Al substituting for Si at the (112)[1-10] symmetric tilt grain boundary in C11b WSi2, one solute atom per 0.82 nm² by DFT (r2SCAN) (remark: not checked against measurements) => solute binding energy at the most stable site relative to a substitutional site in bulk WSi2, negative if bound -0.09 eV